Simulation summary

Calculations on the reaction Al(N(CH3)2)(CH3)* → Al(N(CH3)2)* + CH3* on Al-terminated Al3Ti(110) with optB88-vdW//rev-vdW-DF2 (remark: this method puts whole depositions too far uphill) yield a reaction energy (each species adsorbed separately) of 0.97 eV.
With rev-vdW-DF2//r²SCAN+rVV10, we obtain for the reaction NH2(surface) + 1/2 F2(g) → F(surface) + 1/2 N2(g) + H2(g) on AlN(0001) surface with 3/4 ML NH$_2$ and 1/4 ML NH$_3$ atop Al, after substitution of F for 3.0 NH$_2$ per nm² (1.00 nm² supercell) (remark: not checked against measurements; the polar slab has an unscreened field) a mean reaction energy (from zero up to this coverage) of -3.44 eV.
With RPBE//rev-vdW-DF2, we obtain for the reaction HN(CH3)2* → CH3NHCH2* + H* on Ru(0001) (remark: not checked against measurements) a reaction energy (each species adsorbed separately) of -0.08 eV.
With r2SCAN meta-GGA, we obtain for a Ga atom (bonded to 5 O; 3.97 Å from the defect) at an O vacancy holding one H (charge +1; as H on metal; the missing O was bonded to 2 In and 1 Ga; nearest metals In at 2.0 Å, Ga at 2.0 Å, In at 2.1 Å, Ga at 3.0 Å and In at 3.5 Å) in a-InGaZnO$_4$ (low density, 5.24 g/cc) (remark: not checked against measurements; a learned potential made the glass; without the cell's charged background, about 0.2 eV higher per unit of positive charge; with the core hole its sign may differ) an initial-state Ga 1s binding-energy shift (relative to its element's mean in the defect-free film) of -0.36 eV and an initial-state Ga 1s binding-energy shift (relative to the same atom without the defect) of 0.01 eV.
Calculations on Si on La's site next to a vacancy of O in hexagonal La2O3 (P-3m1) (in its lowest form at each charge) with HSE06 hybrid DFT (remark: an unsure charge correction; not checked against measurements) yield a pressure coefficient of the transition level's height above the valence band (+3/+2) of -11 meV/GPa and a pressure coefficient of the transition level's depth below the conduction band (+3/+2) of 16 meV/GPa.
Calculations on the SiCl$_3$OCH(CH$_3$)$_2$–TiSi$_2$(131) adsorption system (Strukturbericht C54 substrate, Si/Ti termination, Miller indices in the a < b < c setting) with rev-vdW-DF2 yield a shortest bond from adsorbate O to surface Ti of 2.26 Å, a shortest bond from adsorbate Cl to surface Ti of 2.85 Å, a C-C bond length within the adsorbate of 1.51 Å, a C-O bond length within the adsorbate of 1.51 Å, a O-Si bond length within the adsorbate of 1.65 Å and a longest Si-Cl bond length within the adsorbate of 2.08 Å.
Calculations on the point defect Cu$_{\mathrm{Ti}}$ in antiferrodistortive SrTiO$_3$ (charge -2, spin 1/2, about C1 symmetry, nucleus: O with 1 Ti at 1.80 Å, 1 Cu at 2.07 Å and 4 Sr at 2.60 to 2.87 Å, 2.07 Å from the atom with the most spin) with HSE06 hybrid DFT (remark: some of the distortion may be the host's own) yield an isotropic ¹⁷O hyperfine coupling a of -21.7 MHz, an axial ¹⁷O hyperfine coupling b (A∥ = a + 2b) of -4.81 MHz, a quadrupole coupling eQVzz/h of ¹⁷O of -0.82 MHz, a field-gradient asymmetry η of 0.30, a net spin on the atom (in its Voronoi cell) of 0.023 electrons and a net s spin on the atom (in its PAW sphere) of 0.003 electrons.
Calculations on aluminum-site vanadium in CuAl$_2$ (I4/mcm) with r2SCAN meta-GGA (remark: it's magnetic in only some functionals) yield a relaxation volume (192-site supercell) of -1.2 Å³, a distance from the defect atom to the nearest Al atom of 2.64 Å, a displacement of the V defect atom from the center of its site of 0.23 Å, a Bader charge of the V defect atom of 0.61 e and a local magnetic moment of the V defect atom along the cell's of 2.22 μB.
With transition-state theory on optB88-vdW//r²SCAN+rVV10 (no better than guessing on published processes), we obtain for the initial uptake of Hf(NO3)4 with no inhibitor on Cu2O(100) with 5.6 bridging OH per nm² (a model of copper's native oxide) versus amorphous SiO2 with 4.1 OH per nm² (precursor at 10 Pa) (remark: r2SCAN+rVV10 missed its lab check on sticking probabilities; first steps on ideal surfaces, not a film's selectivity; one patch of a glass that a learned potential made; the limits are for a further step that takes 1 s or no time; the slab has a lower form; this approach missed its lab check on selectivity) a lower limit of log10 of the uptake rate on oxidised Cu over that on SiO2 (150 °C) of 0.0 and a upper limit of log10 of the uptake rate on oxidised Cu over that on SiO2 (150 °C) of 1.5.
Calculations on an ordered alloy with silicon at a site fraction x = 1/8 on the germanium sublattice of Ge (Fd-3m) (P-43m Ge$_7$Si cell, zero net charge, (111)[11-2] shear deformation with all other strains free to relax) with r2SCAN meta-GGA (remark: not checked against measurements; earlier instabilities weren't tested) yield an ideal shear strength (first peak of the true stress) of 6.62 GPa, an engineering shear strain at the peak stress of 29.8 % and a change in the ideal shear strength from the pure host's of 6.6 %.
With r²SCAN with semicore states, we obtain for an O atom (bonded to 1 Ga and 2 Zn at 1.82 to 1.95 Å) in amorphous indium gallium zinc oxide with an atomic ratio of In:Ga:Zn = 5:1:3 (sample 1, generated by quenching, no defect introduced) (remark: such values missed their lab check; a learned potential made the glass) a quadrupole coupling C_Q of ¹⁷O of 4.48 MHz.
Calculations on the point defect Sc$_{\mathrm{Si}}$ in alpha-Si$_3$N$_4$ (substituting at Wyckoff site 6c with 4 N around it at a mean 1.74 Å, best-case growth environment for doping, Sc at -3.33 eV and Si at -1.6 eV versus their elemental reservoirs) with r²SCAN with HSE06 band edges (remark: not converged with the cell's size; not checked against measurements) yield a formation energy with Fermi level at valence band top (charge +1) of 2.90 eV, a formation energy with Fermi level at valence band top (charge -1) of 4.71 eV and a formation energy with Fermi level in mid gap of 1.65 eV.
Calculations on the point defect S$_{\mathrm{O}}$ in monoclinic ZrO$_2$ (P2$_1$/c) (O site with 3 Zr ligands, mean bond length 2.09 Å, net spin moment 0 μB when the charge is 0 and 1 μB when it is -1) with DD-r²SCAN (remark: such values missed their lab check) yield a vertical photoionization energy (electron release from charge -1) of 1.35 eV.
Calculations on aqueous-phase [Cr(NH$_3$)$_3$(H$_2$O)$_3$]3+ (octahedral, S = 3/2) with ωB97M-V/SMD//B3LYP-D4 with no outer waters yield a HOMO energy of -12.135 eV, a LUMO energy (may be a diffuse state) of -0.014 eV, a continuum solvation energy of -1898.3 kJ/mol and a dipole moment (about the center of mass) of 1.90 D.
With ωB97M-V//r²SCAN+rVV10, we obtain for SiH$_2$ precursor or reactant on a fluorinated monoclinic HfO$_2$(-111) surface with 18.3 fluorine atoms per nm² (coverage 0.76 × 10¹⁴ cm⁻², molecular state) (remark: not checked against measurements; the surface is metastable, as it has a lower form; a bond of the surface opens) an adsorption energy (negative if bound) of -1.00 eV.
With RPBE ΔSCF on r²SCAN+rVV10 geometries, we obtain for a surface Co atom (bonded to H and 9 Co; level with the adsorbate-free surface's top heavy atom; one of 6 alike) beside reacted AsH3 (split into As (on Co) and 3 × H (on Co)) on Co(0001) (clean surface) (θ = 1.19 nm⁻²) (remark: its lab check passed, but had no case like this; its calibration, in a metal, may not carry over; other products may be lower; about the mean of a spin-split line) a core-level Co 2p3/2 binding energy (from the Fermi level, calibrated to one measured line) of 778.15 eV.